Calculated properties

binary-encounter-Bethe (BEB) theory on Hartree-Fock orbitals with an ωB97M-V threshold run on gaseous Ge(CF3), name: (trifluoromethyl)germanium (remark: not checked against measurements) finished: total electron-impact ionization cross section at 10 eV = 0.313 Å², total electron-impact ionization cross section at 12 eV = 0.717 Å², total electron-impact ionization cross section at 15 eV = 1.37 Å², total electron-impact ionization cross section at 20 eV = 2.38 Å², total electron-impact ionization cross section at 30 eV = 4.51 Å², total electron-impact ionization cross section at 50 eV = 6.58 Å²
rev-vdW-DF2 run on carbon-depositing step CCCC* → CCC* + C* on aluminum-terminated Al3Ti(110) (remark: not checked against measurements) finished: reaction energy relative to isolated adsorbed species, without coadsorbate interactions = -0.61 eV
scalar-relativistic ωB97M-V run on an isolated pair of neutral S and Co atoms, lowest electronic state found, relative to the separate atoms (remark: not checked against measurements) finished: pair potential V(r) at r = 0.5 Å = 836.7 eV, pair potential V(r) at r = 0.6 Å = 483.4 eV, pair potential V(r) at r = 0.7 Å = 275.1 eV, pair potential V(r) at r = 0.8 Å = 154.3 eV, pair potential V(r) at r = 0.9 Å = 89.64 eV, pair potential V(r) at r = 1 Å = 54.37 eV
HSE06-D3(BJ)//r2SCAN+rVV10 run on LaF3 (0001) surface, reaction LaH2* + F* + H2(g) → LaH3* + HF(g) at a top La atom (originally bonded to 9 F), lateral cell area of 1.33 nm² (remark: not checked against measurements) finished: reaction energy of ligand uptake = 2.11 eV
LDA run on w-Al0.67Sc0.33N:Gd with Gd at 8.33% of cation sites, relaxed lattice parameters and positions (zero stress), one Al28Sc16Gd4N48 SQS, no configurational averaging (remark: the same calculation in r2SCAN+rVV10 missed its lab check) finished: piezoelectric coupling coefficient kt^2 = 24.5 %
rev-vdW-DF2//r2SCAN+rVV10 run on trisilylamine adsorbed on hydroxylated anatase TiO2(001), with 4.7 terminal OH per nm², undissociated, 0.78 molecules/nm² (remark: not checked against measurements; the real surface's reconstruction is left out) finished: adsorbate binding energy Eb (more negative = stronger binding) = -0.38 eV
scalar-relativistic MP2 run on an isolated pair of neutral O and Hf atoms, lowest electronic state found, spin-unrestricted (remark: unlike r2SCAN's) finished: number of spin-up minus spin-down electrons with the atoms 0.4 Å apart = 0.00, number of spin-up minus spin-down electrons with the atoms 0.6 Å apart = 2, number of spin-up minus spin-down electrons with the atoms 0.7 Å apart = 2, number of spin-up minus spin-down electrons with the atoms 0.8 Å apart = 2
r2SCAN ΔSCF on r2SCAN+rVV10 geometries run on a-SiO2 (4.1 OH/nm²), C atom (in a molecule with no bond to the surface; bonded to H, 2 C and Zr; one of 5 alike) of intact adsorbed ZrCp(NMe2)3, θ = 0.69 nm⁻² (remark: its lab check passed, but had no case like this; one small patch, and a learned potential made the glass; the surface is metastable, as it has a lower form; at best metastable, as a reacted form is lower) finished: C 1s binding energy (referenced to the vacuum level of the adsorbate-free surface, calibrated to one measured line) = 290.51 eV
r2SCAN with semicore states run on amorphous In-Ga-Zn-O (In:Ga:Zn = 2:2:1), O atom (bonded to 3 In and 1 Zn at 2.02 to 2.28 Å), undefected host, quenched structure no. 7 (remark: such values missed their lab check; a learned potential made the glass) finished: ¹⁷O C_Q = -2.08 MHz
ωB97M-V//PBE0-D3(BJ) run on gas-phase reaction AsCl3 → AsCl2 + Cl finished: BDE at 298 K = 305.9 kJ/mol, G(products) − G(reactants) at 298 K and 1 bar = 265 kJ/mol, G(products) − G(reactants) at 500 K and 1 bar = 236 kJ/mol, G(products) − G(reactants) at 700 K and 1 bar = 208 kJ/mol
a collision-limit estimate on r2SCAN-D4//PBE0-D3(BJ) run on the gas-phase reaction NbF4(NH2) → NbF4 + NH2 (remark: not checked against measurements) finished: log10 of the upper limit to the high-pressure-limit rate constant (s⁻¹) at 200 °C = -19.5, log10 of the upper limit to the high-pressure-limit rate constant (s⁻¹) at 300 °C = -12.9, log10 of the upper limit to the high-pressure-limit rate constant (s⁻¹) at 400 °C = -8.2
r2SCAN+rVV10//rev-vdW-DF2 run on an adlayer of dmbd on Ru(0001), 1.59 nm² cell, dmbd: 2,3-dimethylbutadiene (remark: not checked against measurements) finished: average adsorption energy per adsorbate at a coverage of 0.6 nm⁻² (negative if bound) = -2.98 eV, average adsorption energy per adsorbate at a coverage of 1.3 nm⁻² (negative if bound) = -2.87 eV, average adsorption energy per adsorbate at a coverage of 1.9 nm⁻² (negative if bound) = -2.77 eV, average adsorption energy per adsorbate at a coverage of 2.5 nm⁻² (negative if bound) = -2.64 eV